Simulation summary

conversion of surface-bound AlH(N(CH3)2) to surface-bound Al(N(CH3)2) plus one H adatom on the aluminum/ruthenium-terminated (110) face of RuAl | RPBE//rev-vdW-DF2 (remark: the top lies below the separated reactants or products) | forward activation barrier from the adsorbed reactant: 0.06 eV
surface reaction Rh(CF3C(O)CC(CF3)O)(CO)2* = Rh(CO)2* + CF3C(O)CC(CF3)O* at Rh(211) | RPBE//rev-vdW-DF2 (remark: the barrier may be too low, as DFT didn't follow the whole path) | forward activation barrier from the adsorbed reactant: 1.07 eV